Crystal	Symmetry	Case	Method	Remark	Work function [eV]
Sn$_{2}$In$_{2}$Mg$_{5}$	-	slab cut parallel to the (001) plane, about 12 Å thick (on the ordered crystal's own axes)	PBEsol	-	3.7
tetragonal AuPdV(110) surface	I4mm	13.6 Å film	r2SCAN+D3(BJ)	-	4.4
GaRuMg	-	slab cut parallel to the (100) plane, about 10 Å thick (on the ordered crystal's own axes), with Zn for the outermost Ga	N12	-	3.9
SrCa2Zn2	Cmmm	(100) surface, 4.4 Å film	PBEsol	-	2.8
tetragonal ZnRh$_{3}$Hf$_{4}$(100) surface	I4/mmm	11.6 Å film	vdW-DF3-opt2	doubtful: the cells may differ in a second way, such as a distortion that only some of them made, so their differences needn't come from the stated change	4.3
trigonal HfCu$_{2}$P$_{2}$(11$\bar{2}$0) surface	P$\bar{3}$m1	9.4 Å film	PBEsol	-	4.4
hexagonal GaZn$_{2}$Y(10$\bar{1}$0) surface	P6$_{3}$/mmc	11.1 Å film	r2SCAN+D3(BJ)-ATM	-	3.1
ZnTi$_{2}$Ge$_{3}$	-	slab cut parallel to the (110) plane, about 8 Å thick (on the ordered crystal's own axes), with Zr for the outermost Ti	PBEsol	-	4.0
tetragonal Al$_{5}$Ni$_{2}$Pt$_{2}$Rh(110) surface	P4/mmm	4.2 Å film	HSE06	doubtful: the k-mesh, or the interpolation on it, may be too coarse	4.9
Ti5Ru3	P4/mmm	(110) surface, 4.3 Å film	r2SCAN	-	4.2
La4Pd2Ag5	P2/m	(001) surface, 8.9 Å film	HISS	-	3.7
Zr3Mn3Ge2Si	P-62m	(10-10) surface, 11.3 Å film	PBEsol	-	3.7
Au6AgIn2	-	(100) film, about 9 Å thick, with Cu for the outermost In	r2SCAN	-	4.7
tetragonal Zn$_{4}$Cu$_{4}$Ca(101) surface	I4/m	11.4 Å film	HSE03	-	4.0
rhombohedral NiRh$_{4}$(10$\bar{1}$1) surface	R$\bar{3}$m	9.2 Å film	r2SCAN	doubtful	4.7
MnBaN$_{3}$	-	slab cut parallel to the (100) plane, about 8 Å thick (on the ordered crystal's own axes)	PBEsol	-	3.8